DFT results

compound; space group; system; theory; remark; result
isolated Si⁰–Rb⁰ atom pair; -; lowest electronic state found, relative to the separate atoms; scalar-relativistic Hartree-Fock; not checked against measurements; "interaction energy (0.5 Å apart) 1080.3 eV; interaction energy (0.6 Å apart) 609.6 eV; interaction energy (0.7 Å apart) 369.0 eV; interaction energy (0.8 Å apart) 241.0 eV; interaction energy (0.9 Å apart) 165.4 eV; interaction energy (1 Å apart) 115.9 eV"
amorphous mixed oxide of indium, gallium and zinc in the atomic proportions 4:1:1; -; "Ga atom (bonded to 5 O; 2.77 Å from the defect) at interstitial H (charge -1; as a hydroxyl; nearest metals Ga at 2.5 Å, In at 2.6 Å, In at 2.7 Å, Ga at 2.8 Å and In at 3.1 Å)"; HSE06 on r2SCAN geometries; "such values missed their lab check; a learned potential made the glass; metals trap two of the electrons, and in HSE06 such forms are almost never as stable as charge +1; includes a lasting rearrangement of the glass"; quadrupole coupling C_Q of ⁷¹Ga 27.6 MHz
unsupported (110) nanosheet comprising 8 cationic layers of orthorhombic Pca21-ZrO2; -; polar axis c, bare; r2SCAN+rVV10; not checked against measurements; "spacing between cation layers 1 and 2 (counted from the surface, mean of both faces) 1.325 Å; spacing between cation layers 2 and 3 (counted from the surface, mean of both faces) 2.216 Å; spacing between cation layers 3 and 4 (counted from the surface, mean of both faces) 1.510 Å; spacing between cation layers 4 and 5 (counted from the surface, mean of both faces) 2.123 Å"
calcium-doped tetragonal ZrO2 (space group P42/nmc) with Ca on 3.12% of its cation sites and compensating vacancies on 1.56% of its O sites; -; clamped to the polar phase's (111) plane at -2% biaxial strain, in its own lowest orientation, one quasi-random Zr31CaO63 cell; r2SCAN+rVV10; "this method missed its lab check; functionals disagree widely"; "mean static permittivity (at fixed strain) 43.6; static permittivity normal to the film (at fixed strain, with its fourfold axis at about 55° to the film's normal) 58.3; lowest principal static permittivity (at fixed strain) 19.6; middle principal static permittivity (at fixed strain) 38.1; highest principal static permittivity (at fixed strain) 73.1"
NiCp2 adsorbed on bare CoSi2(111), ending in a Si-Co-Si trilayer; -; coverage 0.91 per nm², intact; r2SCAN+rVV10; partly dissociated, with a bond stretched by over 18%; "largest change in C-H bond length on adsorption 0.098 Å; largest change in C-C bond length on adsorption 0.058 Å"
reaction 3 Ir(EtCp)(cod)(g) + 5 SiH4(g) → Ir3Si5(s) + 3 cyclo[C(CHCH3)CHCHCHCH](g) + 3 CHCCCH(g) + 6 C2H2(g) + 41/2 H2(g); -; cod: 1,5-cyclooctadiene; ωB97M-V with measured sublimation enthalpies and rev-vdW-DF2's formation energy of the solid; this method missed its lab check; reaction enthalpy at 298 K 25.28 eV
reaction Al(CH3)3(g) + 1/2 [NiCl2]2(g) → Ni(s) + Al(CH3)Cl2(g) + 2 CH3(g); -; -; optB88-vdW//rev-vdW-DF2; this method missed its lab check, putting depositions too far uphill; "electronic reaction energy 0.47 eV; reaction free energy with each gas at 1 bar (200 °C) -0.52 eV; reaction free energy with each gas at 1 bar (300 °C) -0.69 eV; reaction free energy with each gas at 1 bar (400 °C) -0.86 eV"
amorphous Si3N4 with surface densities of 4.3 NH2 and 4.3 NH per nm²; -; "reaction [C2F3O2]* + HfCl4 → Cl* + [C2F3O2]HfCl3 at a full inhibitor layer of CF3COOH (bound by CF3COOH + NH2* → C2O2F3* + NH3; 3.4 per nm²), less one molecule per cell,, 1.16 nm² cell"; r2SCAN+rVV10; "one patch of a glass that a learned potential made; the slab has a lower form"; "reacting Hf-O distance at the transition state 2.17 Å; reacting Cl-Si distance at the transition state 2.34 Å; reacting Hf-Cl distance at the transition state 2.51 Å; reacting O-Si distance at the transition state 2.37 Å"
wurtzite GaN with Sc on 33.3% of the cation sites; -; (0001) film at -2% biaxial strain, one quasi-random Ga32Sc16N48 cell; r2SCAN+rVV10; -; "effective coordination number of Ga 4.0; mean bond length of Ga 1.945 Å; effective coordination number of Sc 4.0; mean bond length of Sc 2.060 Å; effective coordination number of N 3.9; mean bond length of N 1.976 Å"
isolated Fe⁰–I⁰ atom pair; -; lowest electronic state found, relative to the separate atoms; scalar-relativistic LDA; not checked against measurements; "interaction energy (0.7 Å apart) 647.5 eV; interaction energy (0.8 Å apart) 398.6 eV; interaction energy (0.9 Å apart) 251.8 eV; interaction energy (1 Å apart) 158.1 eV; interaction energy (1.1 Å apart) 98.75 eV; interaction energy (1.2 Å apart) 63.19 eV"
monoclinic HfO2; P21/c, no. 14; Se incorporated on the O sublattice, on the O site with 3 Hf neighbours at a mean 2.08 Å, net spin 1 μB at charge +1 and 0 μB at charge 0; DD-r2SCAN; "it has rearranged away from the named sites; one charge is never the lowest (negative U); such values missed their lab check"; emission width at 0 K (electron capture at charge +1) 0.55 eV
a free-standing (210) film of 16 cation layers cut from rock salt (Fm-3m) MgO; -; 2×1 cell, with 2 H2O taken up on each face per 39 Å² cell; one-shot HSE06 on r2SCAN+rVV10 orbitals and geometries; "not checked against measurements; sensitive to the arrangement of H"; change in ionisation energy from the bare film (from the bulk band edge, mean of both faces) -0.52 eV
the gas-phase reaction Mg(acac)2(NH3) → Mg(acac)2 + NH3; -; acac: acetylacetonato; a collision-limit estimate on ωB97M(2)//PBE0-D3(BJ); not checked against measurements; "log10 of an upper bound on the high-pressure rate constant in s⁻¹ (200 °C) 10.2; log10 of an upper bound on the high-pressure rate constant in s⁻¹ (300 °C) 11.2; log10 of an upper bound on the high-pressure rate constant in s⁻¹ (400 °C) 11.9"
InGaZnO4; P2/m; interstitial N, with its cations ordered, net spin 0 μB at charge +3 and 1 μB at charge +2; DD-r2SCAN + one-dimensional multiphonon theory with HSE06 coupling; "an unsure charge correction; from an extrapolated curve; other routes probably dominate; depends on where the coupling is taken; such values missed their lab check badly, and real capture can be far faster"; direct multiphonon capture cross-section at 300 K (electron capture at charge +3) 5.9e-19 cm²
gaseous TaHCl⁻; -; triplet, anion of: chlorohydridotantalum; ωB97X-D3(BJ); a ground state's spin is unsure; "harmonic wavenumber (mode 1 of 4 in ascending order) 138 cm-1; harmonic wavenumber (mode 2 of 4 in ascending order) 145 cm-1; harmonic wavenumber (mode 3 of 4 in ascending order) 304 cm-1; harmonic wavenumber (mode 4 of 4 in ascending order) 1561 cm-1"
LuNiGa2; Cmcm, no. 63; r2SCAN structure, axes a < c < b; LAK; -; "product ρλ of resistivity and mean free path (constant mean free path, along a) 11.7 ×10⁻¹⁶ Ω m²; product ρλ of resistivity and mean free path (constant mean free path, along b) 19.8 ×10⁻¹⁶ Ω m²; product ρλ of resistivity and mean free path (constant mean free path, along c) 21.2 ×10⁻¹⁶ Ω m²; product ρλ of resistivity and mean free path (constant mean free path, from the conductivity's mean over directions) 16.4 ×10⁻¹⁶ Ω m²"